monoclinic La6 P3 S2 Te1 [C2/m] | r2SCAN+rVV10 | position of the reflectivity dip 400 nm | reflectance at the dip minimum 24 %
tetragonal Ba-Sr-Ca-Pd compound BaSrCa₂Pd [P4/mmm] | r²SCAN | position of the reflectivity dip 410 nm | reflectance at the dip minimum 36 %